Computed values

PET-OMat-S (machine-learned potential) run on Co₃Ni₃Cd₂N₂ [P4mm] finished: formation energy = -0.04 eV per atom
BLYP run on gamma-Si3N4 [Fd-3m], -1.6% biaxial strain in the (110) plane (remark: doubtful) finished: hole mass (harmonic mean over directions) = 0.697 m_e
rSCAN run on ordered Ge₀.₅Si₀.₅C [P-6m2] (remark: doubtful: it includes the strain energy of another functional's geometry) finished: formation energy = 0.54 eV per atom
PET-OMAD-S (machine-learned potential) run on Sc₃In₃GaN₇ [R3m] finished: shear modulus (Hill average) = 111.4 GPa, Young's modulus (Hill average) = 279.5 GPa, elastic constant C11 = 351.7 GPa, elastic constant C12 = 129.2 GPa, elastic constant C13 = 94.21 GPa, elastic constant C33 = 369.4 GPa
GGA-PBE run on InGa₄AlN₆ [Cm] finished: volume = 12.4 Å³ per atom
PET-OMat-S (machine-learned potential) run on RuCoNi [I4mm] finished: formation energy = 0.14 eV per atom
HSEsol run on LiF₂, freestanding sheet (remark: doubtful: this k-mesh is coarse for a metal) finished: work function = 10.69 eV
r²SCAN run on Cu₂HgCl₄ [I-42m] finished: elastic constant C33 = 23.72 GPa, elastic constant C44 = 0.90 GPa, Poisson's ratio (Hill average) = 0.432
GGA-PBEsol run on Ga₂AlN₃ [Cm], (001) plane strained biaxially by +0.75% finished: hole mass (harmonic mean over directions) = 0.511 m_e, energy relative to the unstrained cell = 1.322 meV/atom, mean in-plane stress, positive in tension = 2.649 GPa
r²SCAN run on ordered Sn₀.₅Ge₀.₅ [P6₃mc] (remark: doubtful: it includes the strain energy of another functional's geometry) finished: formation energy = 0.05 eV per atom
PET-OMat-S (machine-learned potential) run on Ni₂HfMnO₆ [R3] (remark: not the ground state) finished: volume = 10.7 Å³ per atom
GGA-PBEsol run on Th2Al [I4/mcm] finished: volume = 27.0 Å³ per atom